Calculated properties

With r²SCAN+rVV10, we obtain for C₂H₃K₂O₅P in #14 an electrons per atom (filled shells, P 3p) of 1.3, a band centre from the valence band top (filled shells, P 3p) of -4.63 eV, an electrons per atom (filled shells, O 2p) of 4.9 and a band centre from the valence band top (filled shells, O 2p) of -2.36 eV.
With DFT (r2SCAN), we obtain for La₂Cu₄InGa₃ in #115 an electrons per atom (filled shells, In 5s) of 1.1, a band centre from the Fermi level (filled shells, In 5s) of -5.67 eV, an electrons per atom (filled shells, In 5p) of 2.2, a band centre from the Fermi level (filled shells, In 5p) of -2.76 eV, an electrons per atom (filled shells, Ga 4s) of 1.3 and a band centre from the Fermi level (filled shells, Ga 4s) of -6.28 eV.